Simulation summary

When Ag on Zn's site next to a vacancy of Zn in wurtzite ZnO (space group P63mc) (charge -2, spin 1/2, about Cs symmetry, nucleus: Zn with 4 O at 1.89 to 1.99 Å, 3.19 Å from the atom with the most spin, mean of 2 alike) is calculated with DD-PBE0 on HSE06 geometries (remark: the isotropic part lacks core polarization), the isotropic hyperfine coupling constant of ⁶⁷Zn is -7.28 MHz and the Zn-67 anisotropic HFCC A$_{dip}$ (A∥ = A$_{iso}$ + 2A_dip) is -0.83 MHz.